DFT results

Q: What does r2SCAN+rVV10 with HSE06 band edges give for a rock-salt MgO(100)/cubic BaO(100) junction?
A: The VBO (film relative to the substrate) is -1.10 eV and the CBO (film relative to the substrate) is 2.37 eV.

Q: What does r2SCAN+rVV10 give for a hexagonal C(0001)/cubic MgS(100) stack (remark: this method failed a lab check: work of separation)?
A: The work of separation per unit area is 0.325 J/m².

Q: What does r2SCAN+rVV10 with HSE06 band edges give for a cubic Xe(100)/tetragonal Sr4As2O(001) junction?
A: The VBO (film relative to the substrate) is -4.57 eV and the CBO (film relative to the substrate) is 0.652 eV.

Q: What does DFT (r2SCAN) give for TaV2Al in Fm-3m, No. 225?
A: The maximum atomic magnetic moment μ_max is 2.08 μB, the saturation magnetisation μ_0M_s is 0.00 T and the energetic preference for ferromagnetism over the lowest-lying alternative ordering is -379 meV per magnetic atom.

Q: What does r2SCAN+rVV10 with HSE06 band edges give for the Sb(0001)/ML HfSe2 junction (remark: this method failed a lab check: a barrier's change between two contacts, against spectra)?
A: The φBn is 0.209 eV and the φBp is 0.927 eV.

Q: What does r2SCAN+rVV10 give for an orthorhombic BaPd(010)/tetragonal TiAl3(101) stack?
A: The work of separation per unit area is 1.69 J/m², the minimum atom–atom distance between film and substrate is 2.40 Å and the contact potential is -1.91 eV.

Q: What does r2SCAN+rVV10 give for a X1-La2SiO5(100)/orthorhombic ScAlN2(110) [wurtzite (10-10)] stack?
A: The work of separation per unit area is 1.53 J/m², the minimum atom–atom distance between film and substrate is 1.84 Å and the dipole potential step across the interface is -0.739 eV.

Q: What does r2SCAN+rVV10 with HSE06 band edges give for Fm-3m PtIn2(110) on R-3 TiNb3O6(10-11) (remark: this method failed a lab check: a barrier's change between two metals on one substrate)?
A: The φBn is 0.800 eV and the φBp is 0.548 eV.

Q: What does DFT (r2SCAN) give for LuYO3 in P63/mmc, No. 194?
A: The net magnetic moment μ is 0.0 μB per atom.

Q: What does r2SCAN+rVV10 give for a cubic LaS(100)/body-centered tetragonal In(101) stack, lattice match 3?
A: The work of separation per unit area is 1.18 J/m², the minimum atom–atom distance between film and substrate is 3.33 Å and the contact potential is -2.03 eV.

Task: estimate the r2SCAN+rVV10 result for Fm-3m Au(100) on I41/amd HfSiO4(110).
Answer: minimum atom–atom distance between film and substrate 2.49 Å and dipole potential step across the interface 0.588 eV

Task: estimate the r2SCAN+rVV10 result for Ni(001) deposited on Ca-ended CaSnO3(010) (orthorhombic perovskite type).
Answer: interfacial separation 2.02 Å